Calculated properties

When a (001) slab of ZnMg2O3 in Immm, no. 71 (13.6 Å film) is calculated with DFT (PBE), the avg. NN distance r_NN is 2.077 Å, the z_max − z_min of the slab's atomic positions is 12.11 Å and the shortest interatomic distance is 2.011 Å.

When the Ga_Si defect (site 3 of 7) in Si7CGe6 in Cm, no. 8 (14.3% Ga) is calculated with DFT-LDA, the density of states within about 0.4 eV of the Fermi energy is 0.161 states/eV per atom.

We ran DFT (PBEsol) on a (100) slab of AlGa in C2/m, no. 12 (14.2 Å film) and found that its E_surf is 0.70 J m-2.

When the (10-10) surface of NiPt in R-3m (3.8 Å film) is calculated with MEAM (force field), the E_surf is 1.79 J m-2.

We ran DFT-LDA on a (110) slab of zinc-blende CdO (7.2 Å film) (remark: doubtful: it includes the strain energy of another functional's geometry) and found that its E_surf is 1.09 J m-2. In the lab, CdO (Fm-3m) shows a mean surface energy of 0.5 J/m² (rough surface enthalpy from heat of dissolution of powder, heat of solution calorimetry).

We ran DFT (PBEsol) on the (010) surface of AgInBi in Imm2 (8.4 Å film) and found that its E_surf is 0.30 J m-2.

We ran MACE-MPA-0+D3(BJ) (machine-learned potential) on a sheet of LiBiCl2Br2 in Cmmm (1 layer) and found that its cleavage energy is 0.21 J m-2.

We ran PET-OMat-S (machine-learned potential) on PtCoSi2 in Pmc2_1, no. 26 and found that its formation enthalpy is -0.62 eV atom⁻¹.

When the neutral Va_W defect (site 1 of 2) in MoW3Si8 in Cmmm, no. 65 (36-atom cell, from the pure elements) is calculated with DFT (r2SCAN), the formation enthalpy is 3.53 eV.

We ran DFT (r2SCAN) on the neutral Va_Cu defect in TlCu2LaBa2O7 in Pmm2, no. 25 (26-atom cell, from the pure elements) (remark: doubtful: it includes the strain energy of another functional's geometry) and found that its formation enthalpy is 1.88 eV.

When GaInSSe in R3m, no. 160 is calculated with SevenNet-0+D3(BJ) (machine-learned potential), the bulk modulus is 32 GPa.

When the (110) surface of Cs2TiCl4Br2 in Imm2 (6.0 Å film) is calculated with DFT (PBEsol), the electron affinity (EA) is 4.36 eV.

When ReMoS4 in Pm, no. 6 is calculated with optB86b-vdW, the density of states within about 0.2 eV of the Fermi energy is 0.468 states/eV per atom.

We ran GLLB-SC on Al2GaP3 in Imm2, no. 44 and found that its computed smallest direct gap is 3.010 eV.

We ran DFT (PBE) on the neutral H_i defect in Ga6NbTa in C2/m, no. 12 (24-atom cell) and found that its greatest distance moved by any host atom is 0.133 Å.

When the Au_Co defect in AgCo2 in P-3m1, no. 164 (12.5% Au) is calculated with DFT (PBE), the density of states within about 0.4 eV of the Fermi energy is 0.971 states/eV per atom, the DOS spin polarization near E_F is -66.20 %, the total spin magnetic moment of the cell is 11.88 μB and the maximum local spin moment is 1.759 μB.